First-principles data

1. Ca₃FeRhO₆ in R-3c, no. 167: r2SCAN+U shifted to the HSE06 gap n(0) 2.17, clamped-ion dielectric permittivity ε(∞) 4.69, index of refraction n for 589 nm light 2.26, long-wavelength birefringence 0.255, double refraction for 589 nm light 0.353, Abbe coefficient 13
2. Cs₂SnTe₄ in Pnma, no. 62: r2SCAN+rVV10 shifted to the HSE06 gap n(0) 2.98, clamped-ion dielectric permittivity ε(∞) 8.87, index of refraction n for 589 nm light 3.77, long-wavelength birefringence 0.389, double refraction for 589 nm light 1.102, photon energy hν at the 1 per micron onset of direct absorption 1.26 eV